Computed values

Q: What does r2SCAN give for La5Se7 [C2/m, No. 12]?
A: The net spin moment is 0.00 μB/atom.

Q: What does r2SCAN give for HfAl4C4 [P-3m1, No. 164]?
A: The mass density is 5.28 g/cm³, the decomposition energy (negative if stable) is 15 meV atom⁻¹ and the cohesive energy is 6.09 eV atom⁻¹.